Simulation summary

With DFT-PBEsol, we obtain for a Ti6C2N(001) slab (P42/mnm) (9.2 Å film) a N(E) within ~0.2 eV of E_F of 0.915 states/eV per atom.

Calculations on a TaNi3(0001) slab (R-3m) (6.4 Å film) with hybrid DFT (HSE06) (remark: doubtful: it includes the strain energy of another functional's geometry) yield a surface energy of 2.4 J/m2.

Calculations on the (010) surface of MgHg2S3 (Imm2) (18.4 Å film) with hybrid DFT (HSE06) yield an ionization energy of 6.6 eV.

Calculations on a neutral Zr-on-Pd antisite (next to 8 Pd and 4 Sc) in ScZrPd6 (P4/mmm) (32-atom cell, from the pure elements) with DFT (r2SCAN) (remark: doubtful) yield a defect formation energy of 1.7 eV.

Calculations on a neutral Se vacancy (site 1 of 3) in BaAg2GeSSe3 (P1) (32-atom cell) with HSE12+SOC yield a calculated maximum bandgap in the neighbourhood of the Fermi energy of 1.803 eV and a calculated energy separation between the highest filled and lowest empty states of 1.803 eV.

With DFT (r2SCAN), we obtain for Nb2Co3Zn2 (R-3m) a N(E) within ~0.2 eV of E_F of 0.456 states/eV per atom, a spin polarization near the Fermi level of -0.91 % and a highest spin magnetic moment among all atomic sites of 1.498 Bohr magnetons.

With BEEF-vdW, we obtain for neutral hydrogen at an interstitial site in TiNbMo6 (Amm2) (32-atom cell, from the pure elements) (remark: doubtful: it includes the strain energy of another functional's geometry) a defect formation energy of 0.4 eV.

Calculations on half-Heusler CaAuBi with HSE12s yield a N(E) within ~0.2 eV of E_F of 0.068 states/eV per atom.

Calculations on an antimony substitutional on germanium (site 2 of 6) in ordered Sn0.3Ge0.6Si0.1 (Cm) (1 in 18) with TPSS (remark: doubtful: it includes the strain energy of another functional's geometry) yield a substitution energy of 0.6 eV.

With DFT (r2SCAN), we obtain for a (110) slab of K2NiO2 (about 11 Å thick, with Mn for the outermost Ni) an electron affinity (EA) of 2.6 eV.

With DFT (r2SCAN), we obtain for a germanium substitutional on antimony (7-fold site) in BaSbH (P1) (1 in 12) a total magnetization of the cell of 1 Bohr magnetons and a highest spin magnetic moment among all atomic sites of 0.297 Bohr magnetons.

With PET-OMat-S (machine-learned potential), we obtain for a neutral vacancy on the strontium sublattice in Sr2Pd4GeAs3 (P-4m2) (30-atom cell, from the pure elements) a defect formation energy of 3.4 eV.

Calculations on α-zinc phosphide (P42/nmc) with hybrid DFT (HSE06) yield a calculated maximum bandgap in the neighbourhood of the Fermi energy of 1.194 eV and a calculated energy separation between the highest filled and lowest empty states of 1.194 eV. As measured, it has a band gap of 1.5 eV (tetragonal, direct).

With PET-OMat-S (machine-learned potential), we obtain for a neutral vacancy on the indium sublattice (next to 1 N) in In5NP4 (I-4) (30-atom cell, from the pure elements) a defect formation energy of 2.5 eV.

With vdW-DF3-opt1, we obtain for Sc3RhGa2 (P4/mmm) a N(E) within ~0.2 eV of E_F of 0.526 states/eV per atom.

With DFT (r2SCAN), we obtain for a neutral vacancy on the zinc sublattice (site 1 of 7) in ordered Mg0.125Zn0.875S0.625Se0.375 (Cm) (32-atom cell) (remark: doubtful: the moment doesn't fit the electron count, so bands are partly filled on this k-mesh) a total magnetization of the cell of 1.111 Bohr magnetons and a highest spin magnetic moment among all atomic sites of 0.229 Bohr magnetons.

Calculations on La2ZrRh4Sb3 (P-4m2) with hybrid DFT (HSE06) yield a N(E) within ~0.4 eV of E_F of 0.495 states/eV per atom.

With rev-vdW-DF2, we obtain for an isolated sheet of Zr2TaTe6 (C2/m) (1 layer) a ΔE_f of -0.6 eV/atom.

With MS-B86bl, we obtain for ordered In0.25Ga0.75As (Pm-3m) a volume of 20 Å³/atom.

With HSEsol+SOC, we obtain for MgAuCu2 (I4/mmm) a N(E) within ~0.2 eV of E_F of 0.243 states/eV per atom and an average Fermi velocity of 12.93 10⁵ m/s.

With DFT (r2SCAN), we obtain for a neutral Al-on-Sb antisite (site 2 of 2) in Al4PAsSb2 (R3m) (32-atom cell, from the pure elements) (remark: doubtful) a defect formation energy of 2.2 eV.

Calculations on Ni2Cu2Al3 (R3m) with DFT (r2SCAN) yield a N(E) within ~0.4 eV of E_F of 0.524 states/eV per atom.

With SevenNet-l3i5 (machine-learned potential), we obtain for Ti5Mn4Co (P4/mmm) a frequency of the lowest Γ-point optical mode (negative values denote imaginary frequencies) of 64.72 cm-1.

Calculations on a TiPdSi(110) slab (Pnma) (4.8 Å film) with r2SCAN+D3(BJ) (remark: doubtful: it includes the strain energy of another functional's geometry) yield a surface energy of 2.5 J/m2.